Simulation summary

formation of cyclo[CCH(O)CHCHCHCH]* and H* from cyclo[CH(O)CHCHCHCHCH]* on the Ru(101̄1) facet
functional: RPBE//rev-vdW-DF2
remark: not checked against measurements
reaction energy for separately adsorbed reactants and products: 0.09 eV

loss of one F atom from adsorbed SiHF to the Mo(110) surface, leaving SiH* and F*
functional: RPBE//rev-vdW-DF2
remark: not checked against measurements
reaction energy for separately adsorbed reactants and products: 0.28 eV

step from cyclo[CH(O)CH₂CHCHCHCH]* and O* (initial state) to cyclo[CH(O)CHCHCHCHCH]* and OH* (final state) on the Rh(111) facet
functional: RPBE//rev-vdW-DF2
remark: not checked against measurements
reaction energy for separately adsorbed reactants and products: -0.10 eV